formula; symmetry; system; theory; remark; result
o-HfO₂; #29; complex of interstitial H and a N-for-O substitution, charge -1, spin 1/2, on the O site with 3 Hf at a mean 2.10 Å, about C1 symmetry, nucleus: O with 1 H at 2.00 Å and 4 Hf at 2.12 to 2.24 Å, 2.21 Å from the atom with the most spin; DD-PBE0 on HSE06 geometries; "this charge is never the stable one; the electron may be partly the host's own"; "isotropic ¹⁷O hyperfine coupling a -11.9 MHz; axial ¹⁷O hyperfine coupling b (A∥ = a + 2b) -5.78 MHz; net spin on the atom (in its Voronoi cell) 0.085 electrons"
β-Ga2O3; C2/m; Al on Ga's site next to Fe on Ga's site, charge 0, spin 5/2, on the Ga site with 6 O at a mean 2.00 Å and the Ga site with 6 O at a mean 2.00 Å, about C1 symmetry, nucleus: O with 2 Ga at 1.83 to 1.95 Å and 1 Fe at 1.96 Å, 1.96 Å from the atom with the most spin; PBEsol on HSE06 geometries; -; "isotropic ¹⁷O hyperfine coupling a -13.2 MHz; axial ¹⁷O hyperfine coupling b (A∥ = a + 2b) -2.15 MHz; quadrupole coupling eQVzz/h of ¹⁷O 4.01 MHz; net spin on the atom (in its Voronoi cell) 0.176 electrons"
monoclinic ZrO₂; -; complex of a Nb-for-Zr substitution and a La-for-Zr substitution, charge -1, spin 1/2, about C1 symmetry, nucleus: O with 1 Nb at 1.98 Å, 1 Zr at 2.01 Å and 1 La at 2.27 Å, 1.98 Å from the atom with the most spin; r²SCAN on HSE06 geometries; in a test radical the isotropic part was over 25% off the all-electron value; "isotropic ¹⁷O hyperfine coupling a 1.08 MHz; axial ¹⁷O hyperfine coupling b (A∥ = a + 2b) -1.67 MHz"
θ-Al₂O₃; #12; complex of a Mg-for-Al substitution and a Mg-for-Al substitution, charge +1, spin 3/2, on the Al site with 4 O at a mean 1.77 Å and the Al site with 6 O at a mean 1.93 Å, about C1 symmetry, nucleus: O with 2 Al at 1.82 to 1.92 Å and 1 Mg at 1.93 Å, 2.97 Å from the atom with the most spin; r²SCAN on HSE06 geometries; in a test radical the isotropic part was over 25% off the all-electron value; "isotropic ¹⁷O hyperfine coupling a -28.6 MHz; axial ¹⁷O hyperfine coupling b (A∥ = a + 2b) -29.7 MHz"